r²SCAN predicts that a N-for-O substitution complexed with a N-for-O substitution in argutite (germanium oxide) (lowest formation energy configuration for each q) (remark: not checked against measurements) has a relaxation volume (charge 0) of 4.2 Å³.
r2SCAN+rVV10 predicts that antipolar orthorhombic Pbca HfO$_2$ with a cerium cation fraction of 6.25% (ε$_{xx}$ = ε$_{yy}$ = +1% referred to the polar phase's (001) plane, this phase's own lowest-energy orientation, one SQS realization, Hf$_{30}$Ce$_2$O$_{64}$) has an effective coordination number of Ce of 6.8, a mean bond length of Ce of 2.267 Å, an effective coordination number of Hf of 6.8, a mean bond length of Hf of 2.143 Å, an effective coordination number of O of 3.4 and a mean bond length of O of 2.147 Å.
ωB97M-V/SMD//B3LYP-D4 predicts that the aqueous cleavage of the Si-C bond of Si(OSiH3)(OH)2-CH3 (a cluster model of a low-k organosilicate) by water (helped by ethylenediamine) (3 further explicit waters, etchant at 1 mol/L, associative path) (remark: this method missed its lab check) has a Gibbs energy of the reactant complex relative to the separated reactants (25 °C) of 6.2 kJ/mol, a Gibbs energy of the first transition state relative to the separated reactants (Si-O forms and H transfer, 25 °C) of 61.9 kJ/mol, a Gibbs energy of the intermediate relative to the separated reactants (adduct, 25 °C) of 48.2 kJ/mol, a Gibbs energy of the second transition state relative to the separated reactants (Si-C breaks and H transfer, 25 °C) of 147.9 kJ/mol and a Gibbs energy of the product complex relative to the separated reactants (25 °C) of -84.2 kJ/mol.
r2SCAN on r2SCAN+rVV10 geometries gives a Hf atom (bonded to 3 N and 5 C, and to F of the surface) of intact adsorbed HfCp(NMe2)3 on Si(100)-(2×1), with one F on each dimer atom (coverage 0.85 per nm²) (remark: partly dissociated, with a bond stretched by over 18%; at best metastable, as a reacted form is lower) a Bader charge of Hf (ground state) of 2.32 e, a Bader charge of Hf (with the core hole, counting its charge) of 2.29 e and an adsorbate's gain of Bader electrons with the core hole (which overstates the charge transfer) of 0.15.
r²SCAN predicts that an interstitial Mn atom in silicon carbodiimide nitride (space group No. 41) (remark: a lower state may be missing) has a local moment on the Mn atom (charge +1, in its PAW sphere) of 4.06 μB, a local moment on the Mn atom (charge 0, in its PAW sphere) of 3.52 μB, a local moment on the Mn atom (charge -1, in its PAW sphere) of 3.68 μB and a local moment on the Mn atom (charge -2, in its PAW sphere) of 3.05 μB.
HSE06 predicts that an Ag-for-Ga substitution in ordered Ga$_{0.875}$Al$_{0.125}$As (space group No. 216) (ordered alloy, 24g site, 4 As nearest neighbours at a mean 2.46 Å, elemental reservoirs) (remark: not checked against measurements) has a formation energy with Fermi level in mid gap of 2.40 eV, a most stable charge with Fermi level in mid gap of -1 e, a formation energy with Fermi level at valence band top (charge 0) of 2.80 eV, a formation energy with Fermi level at valence band top (charge -1) of 3.14 eV and a formation energy with Fermi level at valence band top (charge -2) of 3.91 eV.
rev-vdW-DF2 predicts that an ordered monolayer of the phosphonic acid C18H39O3P (R-PO(OH)2 → RPO3H* + ½ H2, R = octadecyl) on bare Cu(110) (4.46 molecules per nm², 2 per cell) (remark: not checked against measurements) has a work function of the uncoated surface of 4.72 eV.
r2SCAN on r2SCAN+rVV10 geometries gives a C atom (bonded to 3 H and C; 1.6 Å above the adsorbate-free surface's top heavy atom) of intact adsorbed acetylacetone (enol) on (1$\bar{1}$02) face of alpha-phase Al$_2$O$_3$, hydroxylated to 4.1 terminally bound and 4.1 bridge-bonded OH per nm² (at a coverage of 0.82/nm²) (remark: at best metastable, as a reacted form is lower) a Bader charge of C (ground state) of 0.06 e, a Bader charge of C (with the core hole, counting its charge) of -1.14 e and an adsorbate's gain of Bader electrons with the core hole (which overstates the charge transfer) of 0.10.
PBEsol on rescaled r2SCAN geometries predicts that interstitial Br in VSi2 (space group P6222) (most stable site, Br takes a site of Si and pushes that atom out, Br next to 5 V and 9 Si, host Si displaced off the lattice sites, Br taken from HBr with release of H2) (remark: not checked against measurements; the lowest interstitial has a host atom off its site, which may take a high barrier to reach; in the undisturbed crystal it would dissolve less, bind to vacancies much more strongly and perhaps move faster) has a solution energy (without zero-point energy) of 8.05 eV and a solution energy (with zero-point energy from r2SCAN) of 8.06 eV.
B3LYP-D4/C-PCM gives the aqueous cleavage of the Hf-O bond of HfF3-OSi(OH)3 (a cluster model of a silicate of Hf) by H3PO4 (3 further explicit waters, etchant at 1 mol/L, a path on which the metal first binds the new group) (remark: this method missed its lab check; the metal has fewer neighbors than in many solids, so may react far more easily than its film; the metal may hold too few waters; ωB97M-V's barriers on metals are below measured ones; forms with a further bridge, which can be much lower, were left out) a Gibbs energy rise at 25 °C (between the two points that set ωB97M-V's barrier) of 49.3 kJ/mol.
a mean-field microkinetic model on optB88-vdW//rev-vdW-DF2 (worse than guessing on published processes) predicts that thermal ALD growth of Rh on the Rh(211) surface by alternating (η5-C5H5)Rh(η4-C4H6) and O$_3$ pulses (doses: 10 Pa for 2 s then 100 Pa for 10 s, with 5 s purges) (remark: this model missed its lab check; every site acts as a step edge in the model; the precursor already loosens a ligand as it lands; the model has no sink for the precursor's carbon, so any that stays limits growth; crowding rests on a rough rule; saturation is unsure, as dense layers rebuild the surface; no growth of Rh, with solid RhO2 favoured; that may be false, as this functional puts deposition too far uphill) has a net Rh growth per cycle (100 °C) of 0.00 atoms/nm² and a net Rh growth per cycle (200 °C) of 0.00 atoms/nm².
binary-encounter-Bethe (BEB) theory on G0W0 levels//ωB97X-D3(BJ) gives gaseous Si(OH)2(OMe) (name: dihydroxo(methoxo)silicon) (remark: not checked against measurements) a total electron-impact ionization cross section at 10 eV of 0.178 Å², a total electron-impact ionization cross section at 12 eV of 0.411 Å², a total electron-impact ionization cross section at 15 eV of 1.35 Å², a total electron-impact ionization cross section at 20 eV of 3.60 Å², a total electron-impact ionization cross section at 30 eV of 7.22 Å² and a total electron-impact ionization cross section at 50 eV of 10.5 Å².
harmonic transition-state theory on r2SCAN+rVV10//rev-vdW-DF2 gives the reaction Ni(iPr-amd)* → Ni* + iPr-amd* on Al-terminated NiAl(100) (iPr-amd: N,N'-diisopropylacetamidinate) (remark: the same calculation in rev-vdW-DF2 missed its lab check on barriers; no saddle was found on the path) a log10 of the forward rate constant in s⁻¹ (200 °C) of 4.8, a log10 of the forward rate constant in s⁻¹ (300 °C) of 6.4, a log10 of the forward rate constant in s⁻¹ (400 °C) of 7.6 and a log10 of the backward rate constant in s⁻¹ (300 °C, per site at unit coverages) of 4.5.
HSE06 predicts that a Nb-for-Ti substitution in rhombohedral barium titanium oxide (remark: this method missed its lab check on levels) has an emission width at 300 K (hole capture at charge 0) of 0.67 eV.
PBEsol ΔSCF on r2SCAN+rVV10 geometries gives a C atom (in CH3; bonded to 3 H, and to Zn of the surface) of the adsorbed product of the step GaMe3 → GaMe2* + Me* on bare wurtzite ZnO(10-10) (coverage 0.75 per nm²) (remark: not checked against measurements; the product may have lower forms) a core-level C 1s binding-energy shift (relative to C bonded to 3 H and Ga in gaseous GaMe3) of -1.78 eV.
HSE06-D3(BJ) on r2SCAN+rVV10 geometries gives one Si atom on free-standing monolayer 1H-WSe2 with two Se vacancies, one in each face and as close as they can be (remark: r2SCAN+rVV10 missed the one such barrier measured; bonds of the sheet break open; only between two bound sites, not for getting free; leaving the opening costs more; partly strain, at r2SCAN+rVV10's lattice constant) a barrier to pass through the sheet from where it lands of 1.78 eV.
LAK on r2SCAN geometries gives an In atom (bonded to 6 O at 2.07 to 2.43 Å) in amorphous In-Zn oxide (In:Zn = 5:1) (defect-free, quenched sample 4) (remark: such values missed their lab check, which had only other elements; a learned potential made the glass) a quadrupole coupling C_Q of ¹¹⁵In of 181 MHz.
DD-PBE0 on HSE06 geometries predicts that a Mo-for-Ga substitution in β-gallia (q = +1, S = 1, 6-coordinate Ga site, mean Ga–O distance 2.00 Å, near-C1 symmetry) has a net spin on all the Ga atoms of 0.05 electrons, a net spin on all the Mo atoms of 1.63 electrons and a net spin on all the O atoms of 0.32 electrons.
rev-vdW-DF2//r2SCAN+rVV10 gives the reaction SiH2Cl* → SiHCl* + H* (decomposition of an adsorbed fragment; the group's H moves to a surface Ge atom that is bonded to its site, and its Si atom bonds to a surface Ge atom that is bonded to its site) at neighbouring atoms of two dimers in one row (Ge-SiH2Cl and Ge-Cl) on otherwise clean Ge(001)-2×1 (2.56 nm² cell) (remark: r2SCAN+rVV10 missed its lab check on barriers; a state with two lone dangling bonds may have a lower, spin-polarized form; the reference surface relaxed to a lower form) an activation barrier of 0.76 eV.
r2SCAN on HSE06 geometries predicts that a Ti-for-Hf substitution in hafnon (hafnium orthosilicate) (charge +1, spin 1/2, about C1 symmetry, nucleus: Hf with 8 O at 2.06 to 2.32 Å, 2.13 Å from the atom with the most spin) has a net spin on the atom (in its Voronoi cell) of -0.012 electrons.
HSE06 on r2SCAN geometries predicts that an O atom (bonded to 2 Ga and 1 Zn; 3.49 Å from the defect) at interstitial H (charge -1; as a hydroxyl; nearest metals Zn at 2.2 Å, Zn at 2.3 Å, Ga at 2.4 Å, Ga at 2.5 Å and Zn at 2.6 Å) in amorphous Ga-Zn mixed oxide with a molar Ga-to-Zn ratio of 1:1 (remark: such values missed their lab check; a learned potential made the glass; metals trap two of the electrons; includes a lasting rearrangement of the glass; the sign means little, as η is near 1) has a quadrupole coupling C_Q of ¹⁷O of 5.05 MHz.
DD-RSH-CAM gives an interstitial Ta atom in trigonal tellurium (remark: an unsure finite-size correction; a lower state may be missing; spin-orbit coupling matters here, and is left out; less sure for a partly filled d or f shell; a charge may not be stable; this method missed its lab check) a transition level below conduction band (0/-1) of 0.03 eV.
rev-vdW-DF2 gives the band of the torsion of OH bonded to Si (the lower in wavenumber of 2 such; one mode per cell) at the reacting site after the step O-SiMe3* + SiH2(NEt2)2 → O-SiH2(NEt2)* + SiMe3(NEt2) (earlier: SiMe3(NMe2) binds at O-H and loses NMe2 as HNMe2) on α-cristobalite SiO2(101) with 4.9 single silanols per nm² (1.6 nm² cell) (remark: such values missed their lab check in r2SCAN+rVV10; the product may have lower forms) a harmonic wavenumber of 871 cm-1.
rev-vdW-DF2 gives the band of the up-and-down vibration of H bonded to three Ru (one mode per cell) at the reacting site after the step RuCp2 → C10H9Ru* + H* (RuCp2 dissociates at a C-H bond of a ring) on bare Ru(0001) (1.0 nm² cell) (remark: such values missed their lab check in r2SCAN+rVV10; the product may have lower forms) a harmonic wavenumber of 1149 cm-1.